First-principles data

HSE06 predicts that Zr on Si's site next to Zr on Si's site in alpha-quartz SiO2 (space group P3221) (charge -1, spin 1/2, about C1 symmetry, nucleus: O with 1 Si at 1.59 Å and 1 Zr at 1.97 Å, 4.64 Å from the atom with the most spin) (remark: a lower, rearranged state exists) has a principal ¹⁷O hyperfine value (smallest in size) of -11.5 MHz, a principal ¹⁷O hyperfine value (middle in size) of -11.8 MHz, a principal ¹⁷O hyperfine value (largest in size) of -21.2 MHz and a core-polarization part of the isotropic ¹⁷O hyperfine coupling of 2.10 MHz.